{"formula": "pristine ruthenium (0001) substrate", "case": "intact adsorbed RuO4, surface coverage 0.99 nm⁻²", "xc": "r2SCAN on r2SCAN+rVV10 geometries", "remark": "partly dissociated, with a bond stretched by over 18%; at best metastable, as a reacted form is lower", "work function after adsorption [eV]": 5.51}
{"formula": "pristine iridium (111) substrate", "case": "reacted H2 (split into 2 × H (on Ir)), surface coverage 0.98 nm⁻²", "xc": "r2SCAN on r2SCAN+rVV10 geometries", "remark": "other products may be lower", "work function after adsorption [eV]": 5.52}
{"formula": "pristine molybdenum (110) substrate", "case": "reacted C2H4 (split into C2H2 (on Mo) and 2 × H (on Mo)), surface coverage 0.89 nm⁻²", "xc": "r2SCAN on r2SCAN+rVV10 geometries", "remark": "other products may be lower", "work function after adsorption [eV]": 4.34}
{"formula": "clean RuAl(110)", "case": "reacted SiH3Cl (split into SiH (on Ru), 2 × H (on Ru) and Cl (on Al and Ru)), surface coverage 1.00 nm⁻²", "xc": "r2SCAN on r2SCAN+rVV10 geometries", "remark": "other products may be lower", "work function after adsorption [eV]": 4.74}